| compound | system | theory | remark | electron-impact ionisation rate coefficient for Maxwellian electrons at kT = 2 eV [m³/s] | electron-impact ionisation rate coefficient for Maxwellian electrons at kT = 3 eV [m³/s] | electron-impact ionisation rate coefficient for Maxwellian electrons at kT = 5 eV [m³/s] | electron-impact ionisation rate coefficient for Maxwellian electrons at kT = 10 eV [m³/s] |
|---|---|---|---|---|---|---|---|
| gaseous TeHF | name: fluorohydridotellurium | binary-encounter-Bethe (BEB) theory on Hartree-Fock orbitals with an ωB97M-V threshold | not checked against measurements | 3e-16 | 2e-15 | 1.1e-14 | 4.7e-14 |
| gaseous ZnMe(NCO) | name: (isocyanato)(methyl)zinc | binary-encounter-Bethe (BEB) theory on Hartree-Fock orbitals with an ωB97M-V threshold | not checked against measurements | 1.8e-16 | 1.6e-15 | 1.1e-14 | 6e-14 |
| gaseous Cu(OMe) | name: methoxocopper | binary-encounter-Bethe (BEB) theory on Hartree-Fock orbitals with an ωB97M-V threshold | not checked against measurements; Hartree-Fock's electronic state may differ from DFT's | 3.9e-16 | 2.3e-15 | 1.2e-14 | 5.6e-14 |
| gaseous Si(GeH3)Cl3 | name: trichloro(germyl)silane | binary-encounter-Bethe (BEB) theory on Hartree-Fock orbitals with an ωB97M-V threshold | not checked against measurements | 2.5e-16 | 2.5e-15 | 1.9e-14 | 1.1e-13 |
| gaseous IrOBr3 | name: tribromooxoiridium | binary-encounter-Bethe (BEB) theory on Hartree-Fock orbitals with an ωB97M-V threshold | not checked against measurements; Hartree-Fock's electronic state may differ from DFT's | 4.3e-16 | 3.6e-15 | 2.3e-14 | 1.2e-13 |
| gaseous Fe(CO)3(N2) | name: tricarbonyl(dinitrogen)iron | binary-encounter-Bethe (BEB) theory on Hartree-Fock orbitals with an ωB97M-V threshold | not checked against measurements; Hartree-Fock's electronic state may differ from DFT's | 4.8e-16 | 2.5e-15 | 1.3e-14 | 7e-14 |
| gaseous AlMe3(thf) | name: trimethyl(tetrahydrofuran)aluminium | binary-encounter-Bethe (BEB) theory on Hartree-Fock orbitals with an ωB97M-V threshold | not checked against measurements | 7.2e-16 | 5.1e-15 | 3.2e-14 | 1.6e-13 |
| gaseous TiFCl2 | name: dichlorofluorotitanium | binary-encounter-Bethe (BEB) theory on Hartree-Fock orbitals with an ωB97M-V threshold | not checked against measurements; Hartree-Fock's electronic state may differ from DFT's | 2.4e-16 | 2e-15 | 1.3e-14 | 7e-14 |